Computed values

| Crystal | Symmetry | Method | Result |
|---|---|---|---|
| Ni₃Pd | Fmmm | vdW-DF-cx | density of states within about 0.4 eV of the Fermi level 1.523 states/eV per atom; spin polarisation near the Fermi level -65.10 %; largest spin moment on one atom 0.707 μB |
| Sr₃GeO₅ | P4̄3m | r2SCAN meta-GGA | lowest optical phonon at the zone centre (negative if imaginary) 93.63 cm⁻¹; mean electronic relative permittivity 3.213; long-wavelength refractive index (mean over directions) 1.792; birefringence (extraordinary less ordinary index) 0.000 |